First-principles data

low-density a-InGaZnO4 (ρ = 5.24 g/cm³), O atom (neighbours Ga at 1.79 Å (which has 4 O), Ga at 1.79 Å (4 O); 2.98 Å from the defect) at an O vacancy (charge +2; the missing O was bonded to 2 In and 2 Zn; nearest metals Zn at 2.3 Å, Zn at 3.1 Å, In at 3.1 Å and In at 3.2 Å), broadened by 1 eV, energy scale aligned to the experimental peak of ZnO; LAK with a full core hole on r²SCAN geometries (remark: not checked against measurements; a learned potential made the glass); peak cross-section of the O K-edge absorption (1st of 4 peaks): 1.02 Mb; peak cross-section of the O K-edge absorption (2nd of 4 peaks): 0.79 Mb; peak cross-section of the O K-edge absorption (3rd of 4 peaks): 0.43 Mb; peak cross-section of the O K-edge absorption (4th of 4 peaks): 0.44 Mb